Calculated properties

Formula & Symmetry & System & Functional & Remark & Result \\
\hline
monoclinic Ga$_4$PAs$_2$Sb & #6 & neutral point defect V$_\text{Sb}$, supercell of 32 atoms & optPBE-vdW & doubtful & M$_{tot}$ per cell 0.324 μ_B; maximum atom-resolved spin moment 0.051 μ_B \\
LaFeO3 & Pnma & N substituting for O (5-fold site), 1 in 24 & HSE06 & - & M$_{tot}$ per cell 39 μ_B; maximum atom-resolved spin moment 4.112 μ_B \\
trigonal indium aluminum arsenide InAl$_3$As$_4$ & #156 & neutral point defect V$_\text{Al}$ (site 3 of 3), supercell of 32 atoms & r²SCAN & doubtful: the moment doesn't fit the electron count, so bands are partly filled on this k-mesh & M$_{tot}$ per cell 1.558 μ_B; maximum atom-resolved spin moment 0.194 μ_B \\
orthorhombic BaMgTe$_2$O$_7$ & #40 & point defect Bi$_\text{Te}$ (4-fold site), 1/12 substitution & PBEsol & doubtful: the cell isn't fully relaxed & M$_{tot}$ per cell 0.819 μ_B; maximum atom-resolved spin moment 0.117 μ_B \\
monoclinic indium gallium aluminum arsenide In$_3$GaAl$_4$As$_8$ & #6 & neutral point defect V$_\text{Al}$ (site 1 of 4), supercell of 32 atoms & DD-r2SCANH & doubtful & M$_{tot}$ per cell 0.500 μ_B; maximum atom-resolved spin moment 0.405 μ_B \\
rhombohedral lanthanum zirconium oxide La$_4$Zr$_3$O$_{12}$ & #148 & neutral point defect La$_\text{Zr}$ (site 2 of 2), supercell of 38 atoms & r2SCAN+D3(BJ)-ATM & - & M$_{tot}$ per cell 1 μ_B; maximum atom-resolved spin moment 0.285 μ_B \\
wurtzite MgTe & - & point defect Si$_\text{Te}$, 1/18 substitution & r²SCAN & - & M$_{tot}$ per cell 2 μ_B; maximum atom-resolved spin moment 0.754 μ_B \\
orthorhombic strontium hafnium sulfide Sr$_2$HfS$_4$ & #55 & point defect F$_\text{S}$ (next to 2 Hf), 1/16 substitution & r2SCAN+D3(BJ)-ATM & doubtful & M$_{tot}$ per cell 0.333 μ_B; maximum atom-resolved spin moment 0.055 μ_B \\
thortveitite (Sc2Si2O7) & C2/m & V substituting for Sc, 1 in 8 & r²SCAN & - & M$_{tot}$ per cell 2 μ_B; maximum atom-resolved spin moment 1.685 μ_B \\
orthorhombic Cu$_2$MnGeSe$_4$ & #31 & neutral point defect V$_\text{Ge}$, supercell of 32 atoms & r2SCAN+rVV10 & - & M$_{tot}$ per cell 16 μ_B; maximum atom-resolved spin moment 4.244 μ_B \\
orthorhombic scandium tantalum niobium oxide Sc$_2$TaNbO$_8$ & #71 & point defect N$_\text{O}$ (next to 2 Sc and 1 Ta), N doping level: 12.5% & SCAN & - & M$_{tot}$ per cell 1 μ_B; maximum atom-resolved spin moment 0.559 μ_B \\
keatite (SiO$_2$) & - & point defect F$_\text{O}$ (site 1 of 3), 1/24 substitution & MS-PBEl & - & M$_{tot}$ per cell 1 μ_B \\
monoclinic calcium vanadium oxide Ca$_2$VO$_3$ & #12 & point defect Zr$_\text{V}$, 1/8 substitution & HLE17 & doubtful & M$_{tot}$ per cell 15 μ_B; maximum atom-resolved spin moment 2.711 μ_B \\
orthorhombic RbPS$_3$ & #71 & point defect Sn$_\text{P}$, 1/8 substitution & LDA & doubtful & M$_{tot}$ per cell 0.242 μ_B; maximum atom-resolved spin moment 0.044 μ_B \\
MgAgAs-type TiPtGe & - & point defect Zr$_\text{Pt}$, 1/8 substitution & r²SCAN & - & M$_{tot}$ per cell 4 μ_B; maximum atom-resolved spin moment 0.670 μ_B \\
Cr2TaNbC4 & R-3m & Hf substituting for Nb, 1 in 4 & r²SCAN & doubtful: the cells may differ in a second way, such as a distortion that only some of them made, so their differences needn't come from the stated change & M$_{tot}$ per cell 15.42 μ_B \\
tetragonal iron oxide Fe$_3$O$_4$ & #141 & point defect Bi$_\text{Fe}$ (4-fold site), 1/12 substitution & HISS & - & M$_{tot}$ per cell 51 μ_B; maximum atom-resolved spin moment 4.117 μ_B \\
tetragonal intermetallic Ti$_3$TaCoAl$_5$ & #99 & neutral point defect V$_\text{Ta}$, supercell of 40 atoms & AM05 & doubtful & M$_{tot}$ per cell 0.016 μ_B \\
monoclinic Cd$_4$SeTe$_3$ & #7 & point defect Bi$_\text{Te}$ (site 2 of 3), 1/12 substitution & r²SCAN & doubtful & M$_{tot}$ per cell 1 μ_B; maximum atom-resolved spin moment 0.299 μ_B \\
trigonal scandium gallium aluminum oxide ScGaAl$_2$O$_6$ & #164 & point defect Cl$_\text{O}$ (next to 1 Al and 3 Ga), Cl doping level: 16.7% & PBEsol & doubtful: the moment doesn't fit the electron count, so bands are partly filled on this k-mesh & M$_{tot}$ per cell 0.523 μ_B; maximum atom-resolved spin moment 0.220 μ_B \\
n = 2 Ruddlesden–Popper Sr$_3$Ti$_2$O$_7$ & - & point defect Sb$_\text{Ti}$, 1/8 substitution & r2SCAN+D3(BJ)-ATM & doubtful: the moment doesn't fit the electron count, so bands are partly filled on this k-mesh & M$_{tot}$ per cell 0.556 μ_B; maximum atom-resolved spin moment 0.099 μ_B \\
rhombohedral molybdenum bismuth fluoride MoBiF$_6$ & #148 & neutral point defect Bi$_\text{Mo}$, supercell of 32 atoms & PBEsol & - & M$_{tot}$ per cell 9 μ_B; maximum atom-resolved spin moment 1.894 μ_B \\
orthorhombic FeAsO$_4$ & #31 & point defect Ge$_\text{Fe}$, 1/4 substitution & vdW-DF2 & not the ground state & M$_{tot}$ per cell 14 μ_B; maximum atom-resolved spin moment 3.859 μ_B \\
hexagonal rubidium gold telluride RbAuTe & #194 & point defect Sb$_\text{Te}$, 1/8 substitution & r²SCAN & doubtful & M$_{tot}$ per cell 0.335 μ_B; maximum atom-resolved spin moment 0.035 μ_B \\
rhombohedral indium gallium zinc oxide InGaZnO$_4$ & #160 & point defect Fe$_\text{Zn}$, 1/4 substitution & PBEsol & doubtful: the moment doesn't fit the electron count, so bands are partly filled on this k-mesh & M$_{tot}$ per cell 4.469 μ_B; maximum atom-resolved spin moment 3.549 μ_B \\
tetragonal magnesium indium selenide MgIn$_2$Se$_4$ & #111 & neutral point defect V$_\text{In}$, supercell of 28 atoms & PBEsol & - & M$_{tot}$ per cell 0.926 μ_B; maximum atom-resolved spin moment 0.116 μ_B \\
cubic potassium nickel fluoride K$_2$NiF$_6$ & #225 & neutral point defect V$_\text{F}$, supercell of 36 atoms & mTASK & - & M$_{tot}$ per cell 1 μ_B; maximum atom-resolved spin moment 0.902 μ_B \\
triclinic ZnIn$_2$S$_2$Se$_2$ & #1 & point defect As$_\text{Se}$ (site 2 of 2), 1/10 substitution & r2SCAN+D4 & - & M$_{tot}$ per cell 1 μ_B; maximum atom-resolved spin moment 0.434 μ_B \\
hexagonal BiPO$_4$ & #152 & point defect Si$_\text{P}$, 1/6 substitution & r²SCAN & - & M$_{tot}$ per cell 1 μ_B; maximum atom-resolved spin moment 0.116 μ_B \\
monoclinic Zn$_2$SiF$_8$ & #12 & point defect S$_\text{F}$ (2-fold site), 1/24 substitution & r²SCAN & - & M$_{tot}$ per cell 1 μ_B; maximum atom-resolved spin moment 0.502 μ_B \\
K2AcLaS4 & P2/m & Ba substituting for La, 1 in 4 & DD-PBE0 & doubtful & M$_{tot}$ per cell 1 μ_B \\
orthorhombic Zn$_2$SSe & #26 & neutral point defect V$_\text{Zn}$ (site 1 of 4), supercell of 32 atoms & PBEsol & doubtful & M$_{tot}$ per cell 0.219 μ_B; maximum atom-resolved spin moment 0.053 μ_B \\